DFT results

With r²SCAN, we obtain for the tin fluoride SnF₃ [Fm-3m] an electron effective mass of 0.52 electron masses.
Calculations on ordered Rb₁.₅K₀.₅BeF₄ [P-3m1] with r²SCAN yield a formation energy of -3.3 eV per atom.
Calculations on Li2CrHf2S6 [C2/m] with r²SCAN yield a mean Bader basin volume (Li) of 3.7 Å³, a mean Bader basin volume (Cr) of 11.1 Å³, a mean Bader basin volume (Hf) of 12.0 Å³ and a mean Bader basin volume (S) of 28.0 Å³.
With r²SCAN, we obtain for SrZn₆ intermetallic [Pnma] a mean Bader basin volume (Sr) of 17.6 Å³ and a mean Bader basin volume (Zn) of 17.3 Å³.
Calculations on C₂₆H₂₂Br₂N₂O₄ [P-1] with r2SCAN+rVV10 yield an electron mass (at 16° from [1−11]) of 1.8 m_e, an electron mass (at 21° from [110]) of 8.3 m_e and an electron mass (at 6° from [10−1]) of 18 m_e.
With r²SCAN, we obtain for the nickel rhodium sulfide Ni₃Rh₃S₈ [R-3m] a mean Bader charge (Ni) of 0.65 e, a mean Bader charge (Rh) of 0.61 e and a mean Bader charge (S) of -0.47 e.
Calculations on NaLi2USe4 [I4/mmm] with r2SCAN shifted to the HSE06 gap yield a refractive index at long wavelengths of 2.66, an electronic permittivity of 7.05, a refractive index at 589 nm of 3.39, a birefringence at long wavelengths of 0.124, a birefringence at 589 nm of 0.522 and an onset of direct absorption at 1 per μm of 1.75 eV.
With r2SCAN+U+rVV10, we obtain for AgWCl6 [P-1] a volume of 24 Å³ per atom.
With r²SCAN, we obtain for the yttrium palladium phosphide Y₃Pd₇P₄ [C2/m] a mean Bader basin volume (Y) of 14.2 Å³, a mean Bader basin volume (Pd) of 17.3 Å³ and a mean Bader basin volume (P) of 17.4 Å³.
With r²SCAN, we obtain for the scandium zirconium copper silicide Sc₂ZrCu₄Si₄ [Immm] an interband ε2 (0.5 eV) of 34, an interband ε2 (0.75 eV) of 25, an interband ε2 (1 eV) of 23, an interband ε2 (1.25 eV) of 24, an interband ε2 (1.5 eV) of 19 and an interband ε2 (2 eV) of 20.
With r²SCAN, we obtain for SrAu2Al3 [C2/m] a mean Bader charge (Sr) of 1.40 e, a mean Bader charge (Au) of -2.67 e and a mean Bader charge (Al) of 1.31 e.
With r2SCAN+rVV10, we obtain for BaYInBr6 [P-31c] a field gradient Vzz (In) of 1.55 ×10²¹ V/m², a field gradient's asymmetry (In) of 0.00, a quadrupole coupling size (In) of 29.0 MHz, a highest NQR line (In) of 4.83 MHz, a field gradient Vzz (Br) of 8.91 ×10²¹ V/m² and a field gradient's asymmetry (Br) of 0.97.
Calculations on the yttrium iron silicide YFeSi₃ [I4mm] with r²SCAN yield a resistivity times mean free path along worst axis of 21.6 ×10⁻¹⁶ Ω m².
Calculations on Fe6AlSi5 [Immm] with r²SCAN yield a field gradient Vzz (Al) of 0.09 ×10²¹ V/m², a field gradient's asymmetry (Al) of 0.37, a quadrupole coupling size (Al) of 0.336 MHz and a highest NQR line (Al) of 0.098 MHz.
With r²SCAN, we obtain for the barium iridium germanide BaIr₃Ge₂ [P6/mmm] a volume of 18 Å³ per atom.
With r²SCAN, we obtain for In₂Ga₅ intermetallic [C2/m] an interband ε2 (3 eV) of 9.4 and an interband ε2 (5 eV) of 2.4.